DFT results

[SevenNet-0 (machine-learned potential)] rhombohedral F2LaO2Y (R3m): cell volume per atom = 14.9 Å³ per atom
[r2SCAN] SeTeW, nanosheet, +3% uniaxial strain along a shortest lattice vector: near-Fermi-level density of states (DOS, window half-width ≈ 0.2 eV) = 0.154 states/eV per atom
[PBEsol] CoPt2NiSi2 (R3m): cell volume per atom = 14.1 Å³ per atom
[PBEsol] orthorhombic BaCaHfO6Zr (Pmmm), on the lattice of BaPbHfZrO6 (remark: doubtful): directionally averaged hole effective mass (harmonic mean) = 1.242 m0
[MS2] tetragonal Li2NbO6Ta (P4/m), at 20 GPa (remark: doubtful): directionally averaged hole effective mass (harmonic mean) = 0.728 m0
[PBE+U] monoclinic BiCr2MoO8 (C2/m): lattice parameter a = 9.817 Å, lattice constant b = 8.406 Å, c = 7.481 Å, angle between the a and c axes of the conventional cell = 98.50 °
[r2SCAN] NaCl-type sodium iodide: calculated energy band gap = 4.49 eV [experiment: band gap 5.9 eV]
[rev-vdW-DF2] rhombohedral BiCdGeP (R3m): calculated energy band gap = 0.00 eV
[PBE] Sc7InN8 (C2/m), -0.5% biaxial strain in the (010) plane: CBM effective mass = 0.28 m0
[LDA] trigonal Ga3InSe2Te2 (P3m1) (remark: without LO-TO splitting): highest-frequency Γ mode without LO–TO splitting = 291 cm^-1
[PBEsol] PbMgFeH6 (F-43m): directionally averaged hole effective mass (harmonic mean) = 2.593 m0
[PBE+U] orthorhombic EuNiY2 (Pnma): cell volume per atom = 28.3 Å³ per atom